First-principles data

Nb3Al2N in P4132, (100) surface, Nb-terminated, with Al beneath | r²SCAN | perpendicular relaxation of the outermost niobium atoms away from the slab's central plane -0.12 Å
Ba3LaRu2O9 in P63/mmc, (10-10) surface, ending in half a plane of Ba2La2 over O | r²SCAN | specific surface energy 1.1 J/m²
pyrite-type PtP2 in Pa-3, (110) surface, ending in P over Pt2P2, from the bulk band edges | r²SCAN | VBM depth below vacuum 5.5 eV
Ag4SiO4 in P42/n, missing Ag atom, reservoirs: phases into which the host would decompose | r²SCAN with HSE06 band edges (remark: further charges may be stable) | defect formation energy ΔHD,q (q = 0, EF = EV) 1.46 eV | defect formation energy ΔHD,q (q = -1, EF = EV) 1.96 eV
AgGaTeS in Cc, (010) surface, Ag-terminated, with Te beneath, from the bulk band edges | r²SCAN+rVV10 | electron affinity 4.3 eV
TaIr in Pmma, Ir and Ta on each other's sites, charge: 0 | r²SCAN | formation energy of a close antisite pair 1.31 eV
LaRhP in I41md, (001) surface, ending in Rh over P | r²SCAN | electron work function 4.4 eV
BiInO3 in Pnma, (100) surface, terminated by 2 O, with BiO beneath, from the bulk band edges | HSE | VBM depth below vacuum 6.6 eV
Li3NbO4 in P2/c, (011) surface, Li2O-terminated, with O beneath | r²SCAN | specific surface energy 0.8 J/m²
monoclinic ZrO2, Ge incorporated on the Zr sublattice paired with Y incorporated on the Zr sublattice | PBE0 (remark: the host may rearrange around Ge_Zr–Y_Zr(+1)) | complex binding energy for Ge_Zr[+] + Y_Zr[0] ⇌ (Ge_Zr-Y_Zr)[+] (positive = bound) 0.45 eV
Ca2NF in Fd-3m, S incorporated on the F sublattice, growth conditions giving the lowest defect formation energy | r²SCAN with HSE06 band edges (remark: further charges may be stable) | defect formation energy ΔHD,q (q = 0, EF = EV) 1.59 eV | defect formation energy ΔHD,q (q = -1, EF = EV) 2.37 eV
NdCuS2 in P21/c, Mg incorporated on the Cu sublattice | HSE (remark: 4f levels left out) | (+/0) donor level above the valence band 2.05 eV | donor ionization energy (+/0) 0.02 eV